Simulation summary

When Mg4S2SeTe [P3m1] is calculated with HSE06, the computed bandgap is 2.2 eV.
When Hf3Zr5Si8 [Pm] (on the lattice of Hf3Ti5Si8) is calculated with rVV10, the D(E) averaged from about 0.4 eV below to about 0.4 eV above EF is 0.263 states/eV per atom.